Simulation summary

crystal, space group, method, calculated band gap [eV]
La3SbPN, P21/m, hybrid DFT (HSE06), 0.1